1. RuPd<sub>2</sub>NiSi<sub>8</sub> in Cm, no. 8: MACE-MPA-0 (machine-learned potential) volume 15.3 Å3/atom
2. AgIn in P-6m2: GGA-PBE volume 21.4 Å3/atom
3. TaV in Cmmm, no. 65: GGA-PBE formation enthalpy 0.09 eV per atom
4. ScSn3 in P63/mmc, (0001) surface, 8.4 Å film: GGA-PBEsol (remark: doubtful) mean density of states in a window of roughly ±0.2 eV centred on E<sub>F</sub> 0.716 states/eV per atom
5. Ga<sub>2</sub>O<sub>3</sub>(11-20) surface in R-3, no. 148, 7.6 Å thick film: PBE+D3 calculated bandgap 2.03 eV [measured: bulk Ga2O3 (β, monoclinic): band gap = 4.6 eV (direct, approximate)]
6. PdSbTe in P213, Pt substituting for Pd, 1 in 8: GGA-PBE mean density of states in a window of roughly ±0.4 eV centred on E<sub>F</sub> 0.449 states/eV per atom
7. SnGe<sub>7</sub> in Amm2, no. 38, thallium replacing tin, 1 out of 4: r²SCAN mean density of states in a window of roughly ±0.4 eV centred on E<sub>F</sub> 0.109 states/eV per atom
8. BiSbS<sub>2</sub>I<sub>2</sub> in Pmc2<sub>1</sub>, no. 26, lead replacing bismuth, 1 out of 4: PBE+D3(BJ) substitutional energy 0.58 eV